DFT results

DFT-r2SCAN predicts that rhombohedral MgBeSiO₄ in R3 (spin polarization neglected) has a mean atomic volume of 10.4 Å^3/atom.
r²SCAN+rVV10 predicts that hexagonal NaTaSe₂ in P6̄m2 has a mean atomic volume of 20.0 Å^3/atom.